Calculated properties

AlBAs₂ (R3m), (112̄0)-oriented surface, 5.6 Å film / r²SCAN / work function: 5.21 eV
LiHg₃ (P6₃/mmc), Mg-for-Li substitution (Mg_Li), under +1.2% of biaxial strain in the (0001) plane, 1 in 6 / optB88-vdW / density of states within about 0.4 eV of the Fermi level: 0.269 states/eV per atom
HgMgSeTe (R3m) / GGA-PBE / lattice constant a: 4.493 Å / lattice constant c: 21.87 Å / density: 5.620 g/cm³ / mean distance to the nearest neighbour: 2.719 Å / shortest distance between two atoms: 2.669 Å
Na₂AgCuI₄ (P4̄2m) / GGA-PBE / density: 3.944 g/cm³ / mean distance to the nearest neighbour: 2.792 Å / lattice constant a: 6.646 Å / lattice constant c: 6.911 Å / mean distance from Na to its 4 nearest neighbours: 3.075 Å / mean distance from Ag to its 4 nearest neighbours: 2.894 Å
zinc-blende AlP (F-43m), (110) surface, 9.6 Å film / PBE+D3 / ionization energy: 5.50 eV
AlSb (R-3m), sheet, 1 layer / r2SCAN+D3(BJ) / density of states within about 0.2 eV of the Fermi level: 0.446 states/eV per atom
GeSb₂SeTe₃ (R3m), sheet, 1 layer / rev-vdW-DF2 (remark: doubtful) / ionization energy: 4.65 eV
strontium chromium rhenium oxide (Fm3̄m) / SCAN (remark: doubtful) / density of states within about 0.4 eV of the Fermi level: 0.226 states/eV per atom / spin polarisation near the Fermi level: -99.98 % / largest spin moment on one atom: 2.581 μB